## thermal ALD of Rh on Rh(111) from Rh(C2H4)2(acac), then NH3, doses: 10 Pa for 2 s then 100 Pa for 10 s, with 5 s purges, acac: acetylacetonate
a mean-field microkinetic model on optB88-vdW//rev-vdW-DF2 (worse than guessing on published processes) results
remark: this model missed its lab check; the model has no sink for the precursor's carbon, so any that stays limits growth; saturation is unsure, as dense layers rebuild the surface; self-limited growth
net areal density of Rh atoms added per cycle at 400 °C: 3.9 atoms/nm²

## amorphous InGaZnO4, Zn atom (neighbours O at 1.94, 1.95, 1.95 and 2.26 Å; nearest metal Zn at 3.15 Å; 2.22 Å from the defect) at an O vacancy (charge +2; the missing O was bonded to 2 Ga and 1 Zn; nearest metals Ga at 2.1 Å, Zn at 2.2 Å, Ga at 2.6 Å, Zn at 3.0 Å and In at 3.2 Å)
LAK ΔSCF on r2SCAN geometries results
remark: not checked against measurements; a learned potential made the glass; without the cell's charged background, about 0.2 eV higher per unit of positive charge
Zn 2p core-level binding energy shift relative to the Zn average in the defect-free film: 0.00 eV

## amorphous SiO2 slab bearing 4.1 OH per square nanometer of surface, band of the torsion of OH bonded to Si (one mode per cell) at the reacting site before the step O-SiHCl2* + H2O → O-SiHCl(OH)* + HCl (earlier: SiHCl3 binds at O-H and loses Cl as HCl), cell area 1.5 nm²
DFT (PBEsol) results
remark: not checked against measurements; one small patch, and a learned potential made the glass; less sure, as it couples to atoms that were held
per-cell infrared absorption intensity for light polarized normal to the surface: 2.4 km/mol

## wurtzite-type GaN with magnesium substituted on 8.33% and silicon on 8.33% of the cation sites, (0001) film, -2% epitaxial strain, one Ga40Mg4Si4N48 SQS supercell
r2SCAN+rVV10 results
remark: this method missed its lab check
εxx^∞ (x ⊥ c): 5.08
high-frequency relative permittivity ε∞ along c: 5.39

## the reaction SiBrCl* → SiBr* + Cl* on Si-terminated C49-TiSi2(021) (axes a < c < b)
harmonic transition-state theory on optB88-vdW//rev-vdW-DF2 results
remark: the same calculation in rev-vdW-DF2 missed its lab check on barriers
lg(k_fwd/s⁻¹) at 200 °C: 7.6
lg(k_fwd/s⁻¹) at 300 °C: 8.4
lg(k_fwd/s⁻¹) at 400 °C: 9.0
log10 kb (s⁻¹ per site, unit coverages) at 300 °C: 3.1

## regular Al-O bond near the a-Al2O3/a-InGaZn4O7 interface, 2.9 Å into the amorphous Al2O3 from interface 1, total charge 0, reaction: Al-O + H2 → Al-H + H-O
DFT (r2SCAN) results
remark: one path at one site in one model; the reactants have a lower arrangement; only H's modes are counted, with one too many at the saddle; not checked against measurements
vibrational zero-point term in the forward activation barrier for ¹H: -0.018 eV
zero-point energy of the transition state minus that of the reactant state, with deuterium: -0.013 eV
zero-point energy correction to the reverse barrier for hydrogen: -0.048 eV
ΔZPE‡_rev (D): -0.034 eV
ΔZPE of reaction for H: 0.030 eV
ΔZPE of reaction for D: 0.021 eV

## β-ZrF4(100), reaction Zr* + 4 F* + 2 iPrOH(g) → Zr vacancy + ZrF2(OiPr)2(g) + 2 HF(g) at a top Zr atom (originally bonded to 6 F), 1.54 nm² cell
RPBE//r2SCAN+rVV10 results
remark: r2SCAN+rVV10 missed its lab check on which materials etch
net reaction energy per atom removed: 1.59 eV

## fragmentation of adsorbed Hf(N(CH3)2)4 into surface-bound Hf(N(CH3)2)3 and N(CH3)2 species on the (100) face of HfN terminated by hafnium and nitrogen
optB88-vdW//rev-vdW-DF2 results
remark: the same calculation in rev-vdW-DF2 missed its lab check; the program warned about an electronic state
activation energy (Ea) relative to the adsorbed reactant state: 0.63 eV
transition-state energy referenced to the vapor-phase reactant: -2.85 eV

## GaN (space group P6_3mc) doped with 6.1×10²⁰ cm⁻³ of Te replacing 1.39% of the N atoms, neutral dopants arranged periodically, fixed undoped r2SCAN cell, without spin-orbit interaction
DFT (r2SCAN) results
remark: not checked against measurements
valence-band shift ΔEv relative to the undoped crystal, aligned at the host cores: 0.032 eV
spectral weight retained by the valence band edge: 94 %
Te contribution to the valence band maximum: 9.1 %
change in CBM energy due to doping, with the host atom cores as reference: -0.021 eV
spectral weight PKm(k) of the conduction band edge state: 96 %
tellurium character of the conduction band edge: 0.4 %

## one HCl molecule on free-standing single-layer graphene with one N-substituted nanopore (six C atoms of one ring removed, 6 edge C → N)
HSE06-D3(BJ) on r2SCAN+rVV10 geometries results
remark: r2SCAN+rVV10 missed its lab check on the few such cases measured; partly strain, at r2SCAN+rVV10's lattice constant
transition-state energy ETS for crossing the membrane, relative to the free gas: 0.65 eV
permeation barrier from the physisorbed state: 1.14 eV

## hexagonal lanthanum oxide, vacant La site adjacent to H at an interstitial site, lowest-energy structure taken separately for each charge
DFT (r2SCAN) results
remark: the pair may not be bound; not checked against measurements
minimum principal component of the elastic dipole tensor, charge state -4, Fermi level at the valence band maximum (positive for expansion): 6.2 eV
P2 (principal elastic dipole components ordered P1 ≤ P2 ≤ P3, positive = expansive), q = -4, EF = E_VBM: 21.0 eV
largest principal value of the elastic dipole tensor in charge state -4 with the Fermi level at the VBM (positive for lattice expansion): 21.2 eV

## gas-phase dissociation RhCp(thf) → RhCp + THF, thf: tetrahydrofuran
B2GP-PLYP-D3(BJ)//ωB97X-D3(BJ) results
remark: not checked against measurements
dissociation energy at 0 K: 0.85 eV

## beta-silicon nitride, Al atom occupying a Si lattice site adjacent to a C atom occupying a N lattice site, charge +1, spin 1/2, on the N site with 3 Si at a mean 1.73 Å, about C1 symmetry, nucleus: Si with 4 N at 1.70 to 1.90 Å, 2.72 Å from the atom with the most spin
PBEsol on HSE06 geometries results
spin density integrated over the atom's Voronoi cell: 0.009 electrons

## N dopant at the O site of amorphous In-Ga-O with cation ratio In:Ga = 1:2, mean of the values at the individual sites
DD-PBE0 results
remark: a learned potential made the glass; not checked against measurements, and a related check on crystals missed; a single hole may be bound too weakly
effective correlation energy U_eff: -0.15 eV

## the gas-phase dissociative electron attachment e⁻ + AuMe(PMe3) → Au(PMe3)⁻ (as loosely held pieces) + CH3
ωB97M-V//ωB97X-D3(BJ) results
remark: not checked against measurements
minimum energy thermochemically required for the reaction at 0 K: 2.21 eV

## Heusler Ni2ScAl, structure optimized with r2SCAN
LAK + Boltzmann transport with a constant mean free path results
remark: the same calculation in r2SCAN missed its lab check
weak-field ordinary Hall coefficient at 295 K: 1.29 ×10⁻¹⁰ m³/C

## H2S adsorbate on bixbyite Y2O3(111) bearing 3.1 bridging F per nm² from fluorination, molecular adsorption, coverage 0.52 nm⁻²
RPA+rSE@PBEsol//r2SCAN+rVV10 results
remark: not checked against measurements; at best metastable, as a reacted form is lower in r2SCAN+rVV10
electronic adsorption energy ΔE_ads, exothermic negative: -0.65 eV

## isolated neutral C–Mo atom pair, lowest electronic state found, positive when Mo carries the partial positive charge
scalar-relativistic r2SCAN results
dipole moment with the atoms 0.125 Å apart: 2.43 D
dipole moment with the atoms 0.15 Å apart: 2.38 D
dipole moment with the atoms 0.2 Å apart: 2.35 D
dipole moment with the atoms 0.25 Å apart: 0.77 D
dipole moment with the atoms 0.3 Å apart: -0.23 D
dipole moment with the atoms 0.35 Å apart: 0.19 D

## pristine monoclinic HfO2(001), O atom (in C2H5O; bonded to C, and to 2 Hf of the surface) of reacted EtOH (split into C2H5O (on Hf) and H (on O)), adsorption density 0.95 nm⁻²
HSE06 ΔSCF on r2SCAN+rVV10 geometries results
remark: its lab check passed, but had no case like this; the surface is metastable, as it has a lower form; other products may be lower
oxygen 1s ionisation energy referred to the adsorbate-free surface's vacuum level after calibration against a single measured line: 537.23 eV
O 1s core-level shift with respect to the substrate line: 1.18 eV

## aqueous oxidation of the Si-H bond of Si(SiH3)(CH3)(OH)-H (a cluster model of silicon with carbon) by HO2⁻, reactants plus 3 explicit H2O, etchant conc. 1 M, multistep oxidative route
ωB97M-V/SMD//B3LYP-D4 results
remark: this method missed its lab check
gas-phase electronic contribution to ΔG‡ at 25 °C: 47.7 kJ mol⁻¹
implicit-solvent correction to the activation free energy at 25 °C: 15.2 kJ mol⁻¹
ZPE correction to the activation free energy at 25 °C: -3.4 kJ mol⁻¹
thermal enthalpy part of the Gibbs energy barrier at 25 °C: -2.9 kJ mol⁻¹
activation entropy term −TΔS‡ at 25 °C: 9.0 kJ mol⁻¹

## HCHO* on Al-terminated Al3Ta(110)
optB88-vdW//rev-vdW-DF2 results
remark: the same calculation in rev-vdW-DF2 missed its lab check
adsorbate binding energy (negative = attractive): -1.66 eV
ΔEf (vs. CH4(g), H2O(g), H2(g)): 0.60 eV

## aqueous cleavage of the Si-N bond of Si(NH2)2(OH)-NHSiH3 (a cluster model of silicon nitride) by water (helped by acetic acid), 1 M etchant, 3 more waters treated explicitly, associative channel
ωB97M-V/C-PCM//B3LYP-D4 results
remark: this method missed its lab check
ΔG of the product complex vs. separated reactants (25 °C): -65.1 kJ mol⁻¹

## the gas-phase dissociation Ru(CO)(CNMe) → Ru(CO) + CNMe, CNMe: methyl isocyanide
r2SCAN-D4//ωB97X-D3(BJ) results
remark: not checked against measurements; a ground state's spin is unsure
dissociation energy at 0 K: 2.06 eV

## loss of Br⁻ from MnBr3 on gas-phase electron attachment to leave neutral MnBr2
CCSD(T)//ωB97X-D3(BJ) results
remark: not checked against measurements
minimum energy thermochemically required for the reaction at 0 K: -2.29 eV

## brookite TiO2 with 1 Al for Ti and 1 V for Ti in 16 formula units, lowest-energy config. found, stress σ = 0, s.g. P1
HSE06 on r2SCAN+rVV10 geometries results
remark: not checked against measurements; the brookite cell's phonons weren't tested
calculated electronic band gap: 3.49 eV

## S-decorated O vacancy near the interface of amorphous Al2O3 on amorphous In3GaZn2O8, a-In3GaZn2O8 side of interface 1, d = 0.4 Å
hybrid DFT (HSE06) results
remark: one site in one model; one charge is only metastable; the glass itself may hold the carrier; includes a wider rearrangement of the stack; this method missed its lab check
(+2/+1) charge transition level above the VBM of amorphous In3GaZn2O8: 2.87 eV

## formation of C5H5* and SiCl2* from cyclo[CH(SiCl2)CHCHCHCH]* on PtSi(011) with Si termination (lattice constants b < a < c)
harmonic transition-state theory on RPBE//rev-vdW-DF2 results
lg(k_fwd/s⁻¹) at 200 °C: 0.0
lg(k_fwd/s⁻¹) at 300 °C: 2.4
lg(k_fwd/s⁻¹) at 400 °C: 4.1
log10 kb (s⁻¹ per site, unit coverages) at 300 °C: 4.2

## Ru(0001) with one hcp-bound O atom per four top-layer Ru atoms (2×2 periodicity), C atom (bonded to H and 2 N; C-N 1.34 Å) of intact adsorbed 1,2,4-triazole, adsorption density 0.99 nm⁻²
RPBE ΔSCF on r2SCAN+rVV10 geometries results
remark: its lab check passed, but had no case like this
EB(C 1s) (EF = 0, calibrated to one experimental line): 285.47 eV

## gaseous SnI2, name: tin diiodide
PBE0-D3(BJ)//ωB97X-D3(BJ) results
remark: not checked against measurements
VIE: 8.73 eV
adiabatic ionization energy (rearranged cation): 8.63 eV
adiabatic electron affinity: 1.91 eV

## C49 ZrSi2(001)/C49 ZrSi2(001) interface with 2.4 × 10¹⁴ O atoms/cm², sequence from the lowest layer up, close-packed atomic rows parallel to each other
RPBE results
remark: the same calculation in r2SCAN missed its lab check; an idealized interface
W_sep,min: 1.85 J/m^2

## bare W(110), reaction HfCp(NMe2)3 → Hf(C5H5)(NMe2)2* + NMe2* (HfCp(NMe2)3 = (cyclopentadienyl)tris(dimethylamido)hafnium) at a full inhibitor layer of acetic acid (bound by AcOH → C2H3O2* + ½ H2; 7.4 per nm²), less one molecule per cell,, 1.48 nm² cell, gas at 10 Pa
transition-state theory on optB88-vdW//r2SCAN+rVV10 results
remark: not checked against measurements; from a constrained structure, not a true saddle; the inhibitors move aside, over an unknown barrier; with estimated vibrations
lg(k/s⁻¹) for the reaction starting from the adsorbed state, 250 °C: -41.8

## isolated neutral P–Co atom pair, lowest electronic state found, positive when Co carries the partial positive charge
scalar-relativistic r2SCAN results
dipole moment with the atoms 0.5 Å apart: 4.79 D
dipole moment with the atoms 0.6 Å apart: 4.10 D
dipole moment with the atoms 0.7 Å apart: 4.03 D
dipole moment with the atoms 0.8 Å apart: 4.38 D
dipole moment with the atoms 0.9 Å apart: 3.20 D
dipole moment with the atoms 1 Å apart: 2.37 D